Calculated properties

Sb substituting for Sn in Ag4Sn2Se5 [C2/m] (1 in 6) was studied in DFT-PBEsol, where its DOS near EF (about ±0.4 eV) equals 0.416 states/eV per atom. Within DFT (LDA), Pt4NiPd4 [No. 139] is found to have a DOS near EF (about ±0.4 eV) of 1.650 states/eV per atom, a spin polarization around the Fermi energy of -11.18 % and a maximum atom-resolved spin moment of 0.605 μ_B. Within DFT-r2SCAN, Li substituting for Cu (site 2 of 5) in NiAg2Cu5 [R3m] (5% Li) is found to have a DOS near EF (about ±0.4 eV) of 0.412 states/eV per atom, a spin polarization around the Fermi energy of -26.41 % and a maximum atom-resolved spin moment of 0.523 μ_B. Sr4SiGe3 [Pmm2] was studied in DFT-HSE06, where its DOS near EF (about ±0.4 eV) equals 0.301 states/eV per atom. Within TM, the Sb_{Bi} defect in Bi3Zr4 [No. 220] (1 in 12) is found to have a DOS near EF (about ±0.4 eV) of 0.785 states/eV per atom. Within optB86b-vdW, cubic perovskite NbBaO3 [No. 221] is found to have a DOS near EF (about ±0.4 eV) of 0.254 states/eV per atom. Within DFT-r2SCAN, the O_{N} defect (site 2 of 5) in Ti4Hf3C2N5 [No. 160] (20% O) (remark: doubtful: the average over energy may be far from the value at the Fermi level itself, and can even change the other way) is found to have a DOS near EF (about ±0.4 eV) of 0.353 states/eV per atom. Within DFT-r2SCAN, the Mg_{Al} defect in FeSi-type AlPt (1 in 16) is found to have a DOS near EF (about ±0.4 eV) of 0.269 states/eV per atom. The Ag_{Mg} defect in Au2MgCaBa [No. 119] (1 in 5) was studied in vdW-DF2, where its DOS near EF (about ±0.4 eV) equals 0.594 states/eV per atom. The Lu_{La} defect (next to 3 As, 2 Bi and 1 Sb) in La4As2SbBi [No. 10] (1 in 16) was studied in r2SCAN+D3(BJ), where its DOS near EF (about ±0.4 eV) equals 0.133 states/eV per atom. The Y_{Ba} defect in CuBa [No. 166] (1 in 14) was studied in BEEF-vdW, where its DOS near EF (about ±0.4 eV) equals 0.815 states/eV per atom. The Y_{V} defect (site 1 of 3) in V5Ba5O14 [No. 164] (1 in 5) was studied in MS-B86bl, where its DOS near EF (about ±0.4 eV) equals 0.208 states/eV per atom, its spin polarization around the Fermi energy equals 99.60 %, its net magnetic moment of the simulation cell (spin only) equals 5.001 μ_B and its maximum atom-resolved spin moment equals 1.845 μ_B. Within DFT-r2SCAN, TaTiGe [No. 139] is found to have a DOS near EF (about ±0.4 eV) of 0.569 states/eV per atom. The Si_{C} defect (site 4 of 4) in VTa7C8 [No. 2] (1 in 16) was studied in DFT-r2SCAN, where its DOS near EF (about ±0.4 eV) equals 0.322 states/eV per atom. Within DFT-HSE06, Cs substituting for Ba in Ba4Sb3 [I-43d] (1 in 16) is found to have a DOS near EF (about ±0.4 eV) of 0.867 states/eV per atom. Within DFT-PBEsol, Fe2CuGe2 [No. 51] (remark: doubtful) is found to have a DOS near EF (about ±0.4 eV) of 0.737 states/eV per atom, a spin polarization around the Fermi energy of -12.07 % and a maximum atom-resolved spin moment of 1.101 μ_B. Ni3Rh3IrW [No. 115] was studied in r2SCAN+rVV10, where its DOS near EF (about ±0.4 eV) equals 1.025 states/eV per atom, its spin polarization around the Fermi energy equals -21.76 % and its maximum atom-resolved spin moment equals 0.706 μ_B. Within DFT-HSE06, the Sb_{Ge} defect (site 2 of 2) in Y8Ge5S [No. 82] (1 in 10) (remark: doubtful: the cells may differ in a second way, such as a distortion that only some of them made, so their differences needn't come from the stated change) is found to have a DOS near EF (about ±0.4 eV) of 0.561 states/eV per atom. A neutral Ni vacancy (site 2 of 2) in FeRhNi6 [P-6m2] (24-atom cell) was studied in DFT-r2SCAN, where its DOS near EF (about ±0.4 eV) equals 0.900 states/eV per atom, its spin polarization around the Fermi energy equals -62.89 %, its net magnetic moment of the simulation cell (spin only) equals 25.52 μ_B and its maximum atom-resolved spin moment equals 3.275 μ_B. Within DFT-r2SCAN, the Zn_{i}× defect in Zn2RhLa6 [No. 189] (27-atom cell) is found to have a DOS near EF (about ±0.4 eV) of 1.082 states/eV per atom. Si substituting for O in magnetite (Fe3O4) [Fd-3m] (6.25% Si) was studied in DFT-HSE06, where its DOS near EF (about ±0.4 eV) equals 0.028 states/eV per atom, its spin polarization around the Fermi energy equals -99.28 %, its net magnetic moment of the simulation cell (spin only) equals 46 μ_B and its maximum atom-resolved spin moment equals 4.126 μ_B. Within DFT-PBEsol, vanadium on the titanium site in L12 Pd3Ti (1 in 8) (remark: doubtful) is found to have a DOS near EF (about ±0.4 eV) of 0.552 states/eV per atom and a net magnetic moment of the simulation cell (spin only) of 1.845 μ_B. The Hf_{Sc} defect in Ru2BiScO6 [No. 146] (1 in 4) was studied in r2SCAN+SOC (remark: doubtful: the average over energy may be far from the value at the Fermi level itself, and can even change the other way), where its DOS near EF (about ±0.4 eV) equals 0.553 states/eV per atom. Within r2SCAN+rVV10, the Mn_{Nb} defect (site 2 of 2) in niobium(IV) selenide [No. 194] (1 in 12) is found to have a DOS near EF (about ±0.4 eV) of 0.496 states/eV per atom, a spin polarization around the Fermi energy of -11.98 %, a net magnetic moment of the simulation cell (spin only) of 0.789 μ_B and a maximum atom-resolved spin moment of 2.720 μ_B. Within DFT-PBEsol, Au2Nb5Zr [No. 115] is found to have a DOS near EF (about ±0.4 eV) of 1.065 states/eV per atom and a Nb3Au–Zr3Au mixing energy (Pm-3n endmembers as reference) of 3.321 meV/atom. Within MS-B86bl, PtRhY [No. 74] is found to have a DOS near EF (about ±0.4 eV) of 0.738 states/eV per atom. Within DFT (LDA), the C_{i}× defect in Cu7CaO12 [No. 204] (40-atom cell) is found to have a DOS near EF (about ±0.4 eV) of 0.424 states/eV per atom. Ga4Ag8Sr [No. 2] was studied in HISS, where its DOS near EF (about ±0.4 eV) equals 0.247 states/eV per atom. The Ga_{La}× defect (14-fold site) in SnGa2La5 [No. 140] (32-atom cell) was studied in DFT-HSE06, where its DOS near EF (about ±0.4 eV) equals 0.737 states/eV per atom. Al9MoNbTa [No. 42] was studied in DFT-HSE06, where its DOS near EF (about ±0.4 eV) equals 0.251 states/eV per atom. Within SG4, the Al_{Pt}× defect in Al4Ni3Pt [No. 139] (32-atom cell) is found to have a DOS near EF (about ±0.4 eV) of 0.372 states/eV per atom. A neutral Mn-on-Ga antisite in MoMnGaN [P-3m1] (32-atom cell) was studied in OFR2, where its DOS near EF (about ±0.4 eV) equals 0.606 states/eV per atom, its spin polarization around the Fermi energy equals -26.56 %, its net magnetic moment of the simulation cell (spin only) equals 18.44 μ_B and its maximum atom-resolved spin moment equals 3.375 μ_B.